{"formula": "half-Heusler ScPtSb", "xc": "r²SCAN", "electronic part of the relative permittivity at the r²SCAN level": 15.99}
{"formula": "CaI2", "sg": "P-3m1", "xc": "r²SCAN", "electronic part of the relative permittivity at the r²SCAN level": 3.58}
{"formula": "K3AlO3", "sg": "C2/m", "xc": "r²SCAN", "electronic part of the relative permittivity at the r²SCAN level": 2.60}
{"formula": "CuGa3P2Se2", "sg": "P-4m2", "xc": "r²SCAN", "electronic part of the relative permittivity at the r²SCAN level": 9.43}
{"formula": "RbLaS2", "sg": "R-3m", "xc": "r²SCAN", "electronic part of the relative permittivity at the r²SCAN level": 4.34}
{"formula": "monoclinic ScOF", "sg": "P21/c", "xc": "r²SCAN", "electronic part of the relative permittivity at the r²SCAN level": 3.51}
{"formula": "BaAu2GeSe4", "sg": "I222", "xc": "r²SCAN", "electronic part of the relative permittivity at the r²SCAN level": 7.35}
{"formula": "MgGaAlTe4", "sg": "I-4", "xc": "r²SCAN", "electronic part of the relative permittivity at the r²SCAN level": 6.94}
{"formula": "TaNbO4", "sg": "C2/m", "xc": "r²SCAN", "electronic part of the relative permittivity at the r²SCAN level": 8.36}
{"formula": "Mg3ZnTe4", "sg": "P-43m", "xc": "r²SCAN", "electronic part of the relative permittivity at the r²SCAN level": 5.57}
{"formula": "La3AlO6", "sg": "Cmc21", "xc": "r²SCAN", "electronic part of the relative permittivity at the r²SCAN level": 3.89}
{"formula": "B1 BaO", "xc": "r²SCAN", "electronic part of the relative permittivity at the r²SCAN level": 3.88, "lab value": "electronic permittivity = 3.9 (square of refractive index)"}
{"formula": "ScO2", "sg": "C2/m", "xc": "r²SCAN", "electronic part of the relative permittivity at the r²SCAN level": 4.47}
{"formula": "Sr3(AsO4)2", "sg": "R-3m", "xc": "r²SCAN", "electronic part of the relative permittivity at the r²SCAN level": 3.15}
{"formula": "Mg3MoO6", "sg": "R3", "xc": "r²SCAN", "electronic part of the relative permittivity at the r²SCAN level": 4.25}
{"formula": "AgCdAlTe3", "sg": "I-42d", "xc": "r²SCAN", "electronic part of the relative permittivity at the r²SCAN level": 7.57}